compound; space group; system; functional; remark; result
Hg₂GeS₄; I4̄2m; -; r2SCAN+rVV10; -; "main component V_zz of the EFG tensor at Hg -0.73 ×10²¹ V/m²; Hg-site field-gradient asymmetry parameter 0.00; absolute value of eQV_zz/h at the mercury nucleus 6.79 MHz; highest nuclear quadrupole resonance frequency of mercury 3.40 MHz"
Sr₂MgBiSb; Cmc2₁; -; r2SCAN+rVV10 and r2SCAN; -; effective mass of the hole polaron 0.64 m_e
rhombohedral yttrium oxyfluoride; -; Fᵢ, in the growth limit that most favours this defect; r2SCAN with HSE06 band edges; -; formation energy in the +3 charge state with the Fermi level at the valence band maximum -1.25 eV
Mg₂RhIrO₈; Cmmm; -; DFT-r2SCAN; -; "main component V_zz of the EFG tensor at Ir 18.6 ×10²¹ V/m²; Ir-site field-gradient asymmetry parameter 0.92; absolute value of eQV_zz/h at the iridium nucleus 368 MHz; highest nuclear quadrupole resonance frequency of iridium 208 MHz"
AgMgVO4; Pnma; Mg on Ag's site; r2SCAN with HSE06 band edges; further charges may be stable; donor ionization energy (0/+1) 0.68 eV
Mg₃CoPd₁₂; P4/mmm; -; DFT-r2SCAN; -; "main component V_zz of the EFG tensor at Co -1.87 ×10²¹ V/m²; Co-site field-gradient asymmetry parameter 0.62; absolute value of eQV_zz/h at the cobalt nucleus 19.0 MHz; highest nuclear quadrupole resonance frequency of cobalt 3.91 MHz"
amorphous Ti₀.₉Nb₀.₁O₂.₀₅ on top of GaN; -; -; r2SCAN with hybrid band edges; "a learned potential made the glass; this method failed a lab check: barrier for electrons"; conduction band step from GaN to Ti₀.₉Nb₀.₁O₂.₀₅ 0.786 eV
Np₂Ir₃Zn; R3̄m; -; DFT-r2SCAN; -; "main component V_zz of the EFG tensor at Ir 26.3 ×10²¹ V/m²; Ir-site field-gradient asymmetry parameter 0.93; absolute value of eQV_zz/h at the iridium nucleus 518 MHz; highest nuclear quadrupole resonance frequency of iridium 294 MHz"